Simulation summary

- gas-phase dissociative ionization e⁻ + RhCp(SMe2) → Rh(SMe2)⁺ + Cp + 2 e⁻: B2GP-PLYP-D3(BJ)//ωB97X-D3(BJ) (remark: not checked against measurements; a ground state's spin is unsure) thermodynamic threshold energy at 0 K 9.51 eV
- gas-phase dissociative ionization e⁻ + Mo(NtBu)Br → Mo(NtBu) + Br⁺ + 2 e⁻: PBE0-D3(BJ)//ωB97X-D3(BJ) (remark: not checked against measurements; a ground state's spin is unsure) thermodynamic threshold energy at 0 K 16.42 eV
- Y⁺ production in the gas phase through e⁻ + YBr → Y⁺ + Br + 2e⁻: CCSD(T)//ωB97X-D3(BJ) (remark: not checked against measurements; includes a large, rough spin-orbit shift; a ground state's spin is unsure) thermodynamic threshold energy at 0 K 10.70 eV
- gas-phase ion-pair formation e⁻ + InH(NEtMe) → In(NEtMe)⁺ + H⁻ + e⁻: r2SCAN-D4//ωB97X-D3(BJ) (remark: not checked against measurements) thermodynamic threshold energy at 0 K 7.22 eV